Computed values

Q: What does ωB97M-V/SMD//B3LYP-D4 with no outer waters give for the aqueous equilibrium [MoO3(C2H4NO2)(OH)]²⁻ + C2H5NO2 ⇌ [MoO3(C2H4NO2)2]²⁻ + H2O (ligand, in any protonation state: glycinate) (remark: not checked against measurements, and ωB97M-V/SMD's mean absolute error on binding constants is 8.1 log units)?
A: The log10 of the equilibrium constant at 25 °C is 4.6 and the standard Gibbs energy of reaction at 25 °C is -26.4 kJ/mol.

Task: estimate the PBE0-D3(BJ)/SMD//B3LYP-D4 with 12 explicit outer waters result for the aqueous equilibrium [MoO4]²⁻ + C6H6O ⇌ [MoO3(C6H5O)(OH)]²⁻ (ligand, in any protonation state: phenolate) (remark: not checked against measurements, and ωB97M-V/SMD's mean absolute error on binding constants is 1.8 log units).
Answer: log10 of the equilibrium constant at 25 °C -10.9

Task: estimate the LC-ωPBE-D3(BJ)/SMD//B3LYP-D4 with no outer waters result for the ligand-exchange equilibrium [Sb(OH)₃] + C₄H₆O₆ ⇌ [Sb(C₄H₄O₆)(OH)(H₂O)] + H₂O in water (ligand, in any protonation state: L-tartrate) (remark: not checked against measurements, and ωB97M-V/SMD's mean absolute error on binding constants is 8.1 log units).
Answer: log10 of the equilibrium constant at 25 °C 2.8

Task: estimate the ωB97M-V/SMD//B3LYP-D4 with no outer waters and a literature proton hydration energy result for the aqueous equilibrium [Hf(SO4)(OH)2(H2O)3] + HSO4⁻ + H⁺ ⇌ [Hf(SO4)2(H2O)4] + H2O (ligand, in any protonation state: sulfate) (remark: not checked against measurements, and ωB97M-V/SMD's mean absolute error on binding constants is 8.1 log units).
Answer: log10 of the equilibrium constant at 25 °C 6.0 and standard Gibbs energy of reaction at 25 °C -34.3 kJ/mol

Q: What does ωB97M-V/C-PCM//B3LYP-D4 with no outer waters give for the formation of [VO(C₆H₅O₂)(OH)(H₂O)₂]⁺ from [VO₂(H₂O)₄]⁺ and C₆H₆O₂ in water with loss of 2 H₂O (ligand, in any protonation state: catecholate) (remark: not checked against measurements, and ωB97M-V/SMD's mean absolute error on binding constants is 8.1 log units)?
A: The log10 of the equilibrium constant at 25 °C is 0.9.

Task: estimate the r²SCAN-D4/SMD//B3LYP-D4 with 12 explicit outer waters result for the ligand-exchange equilibrium [VO(O₂)(OH)(H₂O)₂] + H₂O₂ ⇌ [VO(HO₂)(O₂)(H₂O)₂] + H₂O in water (ligand, in any protonation state: peroxide) (remark: not checked against measurements, and ωB97M-V/SMD's mean absolute error on binding constants is 1.8 log units; a species may have a lower form).
Answer: log10 of the equilibrium constant at 25 °C 5.7

Q: What does DLPNO-CCSD(T)/CBS//B3LYP-D4 plus ωB97M-V/SMD solvation with no outer waters give for the ligand-exchange equilibrium [TaO(OH)₃(H₂O)₂] + HF ⇌ [TaF(OH)₄(H₂O)] + H₂O in water (remark: not checked against measurements, and ωB97M-V/SMD's mean absolute error on binding constants is 8.1 log units)?
A: The log10 of the equilibrium constant at 25 °C is 6.2.

Task: estimate the ωB97M-V/C-PCM//B3LYP-D4 with no outer waters result for the aqueous equilibrium [SiO(OH)3]⁻ + C3H6O3 ⇌ [Si(C3H4O3)(OH)3]⁻ + H2O (ligand, in any protonation state: L-lactate) (remark: not checked against measurements, and ωB97M-V/SMD's mean absolute error on binding constants is 8.1 log units).
Answer: log10 of the equilibrium constant at 25 °C 12.3

Task: estimate the PBE0-D3(BJ)/SMD//B3LYP-D4 with 12 explicit outer waters result for TaO(OH)₃(H₂O)₂ + C₃H₇NO₃ = Ta(C₃H₆NO₃)(OH)₄ + 2 H₂O (aqueous) (ligand, in any protonation state: L-serinate) (remark: not checked against measurements, and ωB97M-V/SMD's mean absolute error on binding constants is 1.8 log units).
Answer: log10 of the equilibrium constant at 25 °C 2.0

Q: What does PBE0-D3(BJ)/SMD//B3LYP-D4 with 12 explicit outer waters give for the reaction [SnF₂(OH)₄]²⁻ + HF ⇌ [SnF₃(OH)₃]²⁻ + H₂O in aqueous solution (remark: not checked against measurements, and ωB97M-V/SMD's mean absolute error on binding constants is 1.8 log units)?
A: The log10 of the equilibrium constant at 25 °C is 5.3.

Q: What does PBE0-D3(BJ)/SMD//B3LYP-D4 with no outer waters give for the aqueous equilibrium [WOF5]⁻ + HF ⇌ [WF6(OH)]⁻ (remark: not checked against measurements, and ωB97M-V/SMD's mean absolute error on binding constants is 8.1 log units)?
A: The log10 of the equilibrium constant at 25 °C is -12.3.

Q: What does DLPNO-CCSD(T)/CBS//B3LYP-D4 plus ωB97M-V/SMD solvation with no outer waters give for the aqueous equilibrium [WO(O2)2(H2O)2] + H2O2 ⇌ [WO(HO2)(H2O2)(O2)(OH)] + H2O (ligand, in any protonation state: peroxide) (remark: not checked against measurements, and ωB97M-V/SMD's mean absolute error on binding constants is 8.1 log units)?
A: The log10 of the equilibrium constant at 25 °C is -6.7.

Q: What does ωB97M-V/SMD//B3LYP-D4 with 12 explicit outer waters plus a DLPNO-CCSD(T) correction found without them give for the reaction [Sn(OH)₆]²⁻ + H₄SiO₄ ⇌ [Sn(H₃SiO₄)(OH)₅]²⁻ + H₂O in aqueous solution (ligand, in any protonation state: silicate) (remark: not checked against measurements, and ωB97M-V/SMD's mean absolute error on binding constants is 1.8 log units)?
A: The log10 of the equilibrium constant at 25 °C is 4.5.

Q: What does PBE0-D3(BJ)/SMD//B3LYP-D4 with no outer waters give for the reaction [Sn(OH)₆]²⁻ + H₃PO₄ ⇌ [Sn(HPO₄)(OH)₄(H₂O)]²⁻ + H₂O in aqueous solution (ligand, in any protonation state: phosphate) (remark: not checked against measurements, and ωB97M-V/SMD's mean absolute error on binding constants is 8.1 log units)?
A: The log10 of the equilibrium constant at 25 °C is 18.8.

Task: estimate the ωB97M-V/SMD//B3LYP-D4 with no outer waters result for the reaction of [Zr(OH)₂(H₂O)₆]²⁺ with C₆H₈O₇ in water to give [Zr(C₆H₆O₇)(H₂O)₅]²⁺ and 3 H₂O (ligand, in any protonation state: citrate) (remark: not checked against measurements, and ωB97M-V/SMD's mean absolute error on binding constants is 8.1 log units).
Answer: log10 of the equilibrium constant at 25 °C 11.3 and standard Gibbs energy of reaction at 25 °C -64.7 kJ/mol

Q: What does r²SCAN-D4/SMD//B3LYP-D4 with no outer waters give for the aqueous equilibrium [Ge(OH)4] + HF ⇌ [GeF(OH)3(H2O)] (remark: not checked against measurements, and ωB97M-V/SMD's mean absolute error on binding constants is 8.1 log units)?
A: The log10 of the equilibrium constant at 25 °C is 3.7.

Q: What does DLPNO-CCSD(T)/CBS//B3LYP-D4 plus ωB97M-V/SMD solvation with no outer waters give for the aqueous equilibrium [TaO(OH)4(H2O)]⁻ + C6H6O2 ⇌ [TaO(C6H4O2)(OH)2(H2O)]⁻ + 2 H2O (ligand, in any protonation state: catecholate) (remark: not checked against measurements, and ωB97M-V/SMD's mean absolute error on binding constants is 8.1 log units)?
A: The log10 of the equilibrium constant at 25 °C is 10.7.

Task: estimate the DLPNO-CCSD(T)/CBS//B3LYP-D4 plus ωB97M-V/SMD solvation with no outer waters result for the ligand-exchange equilibrium [MoO₂(OH)₂(H₂O)] + C₆H₆O₂ ⇌ [MoO₂(C₆H₅O₂)(OH)(H₂O)] + H₂O in water (ligand, in any protonation state: catecholate) (remark: not checked against measurements, and ωB97M-V/SMD's mean absolute error on binding constants is 8.1 log units).
Answer: log10 of the equilibrium constant at 25 °C 2.1

Q: What does r²SCAN-D4/SMD//B3LYP-D4 with 12 explicit outer waters give for the ligand-exchange equilibrium [Ge(H₃SiO₄)(OH)₃] + H₄SiO₄ ⇌ [Ge(H₃SiO₄)₂(OH)₂] + H₂O in water (ligand, in any protonation state: silicate) (remark: not checked against measurements, and ωB97M-V/SMD's mean absolute error on binding constants is 1.8 log units)?
A: The log10 of the equilibrium constant at 25 °C is -2.8.

Q: What does LC-ωPBE-D3(BJ)/SMD//B3LYP-D4 with no outer waters give for the aqueous equilibrium [NbO(OH)3(H2O)2] + NH2OH ⇌ [NbO(NH2OH)(OH)3(H2O)] + H2O (ligand, in any protonation state: hydroxylamine) (remark: not checked against measurements, and ωB97M-V/SMD's mean absolute error on binding constants is 8.1 log units)?
A: The log10 of the equilibrium constant at 25 °C is 3.6.

Task: estimate the ωB97M-V/SMD//B3LYP-D4 with no outer waters result for the reaction [MoO₄]²⁻ + H₄SiO₄ ⇌ [MoO₃(H₂SiO₄)]²⁻ + H₂O in aqueous solution (ligand, in any protonation state: silicate) (remark: not checked against measurements, and ωB97M-V/SMD's mean absolute error on binding constants is 8.1 log units).
Answer: log10 of the equilibrium constant at 25 °C -3.0 and standard Gibbs energy of reaction at 25 °C 17.3 kJ/mol

Task: estimate the ωB97M-V/SMD//B3LYP-D4 with no outer waters result for the ligand-exchange equilibrium [MoO₂(OH)₂(H₂O)] + C₃H₆O₃ ⇌ [MoO₂(C₃H₅O₃)(OH)(H₂O)] + H₂O in water (ligand, in any protonation state: L-lactate) (remark: not checked against measurements, and ωB97M-V/SMD's mean absolute error on binding constants is 8.1 log units).
Answer: log10 of the equilibrium constant at 25 °C 1.4 and standard Gibbs energy of reaction at 25 °C -8.0 kJ/mol

Q: What does r²SCAN-D4/SMD//B3LYP-D4 with 12 explicit outer waters give for the aqueous-phase conversion of [CrO₃(OH)]⁻ to [CrO₂(O₂)(OH)]⁻ by H₂O₂ with release of H₂O (ligand, in any protonation state: peroxide) (remark: not checked against measurements, and ωB97M-V/SMD's mean absolute error on binding constants is 1.8 log units)?
A: The log10 of the equilibrium constant at 25 °C is 2.4.

Q: What does ωB97M-V/SMD//B3LYP-D4 with 12 explicit outer waters plus a DLPNO-CCSD(T) correction found without them give for the aqueous equilibrium [Sb(OH)4]⁻ + C2H4O2 ⇌ [Sb(C2H3O2)(OH)3]⁻ + H2O (ligand, in any protonation state: acetate) (remark: not checked against measurements, and ωB97M-V/SMD's mean absolute error on binding constants is 1.8 log units)?
A: The log10 of the equilibrium constant at 25 °C is 8.4.